Calculated properties

B3N2P (space group I-4m2), -2.4% uniaxial strain along [110], other dimensions held
functional: DFT-r2SCAN
nearest-neighbor distance averaged over all atoms: 1.662 Å
distance from boron to the closest atom in its first coordination shell: 1.622 Å
maximum first-shell bond length around boron: 1.626 Å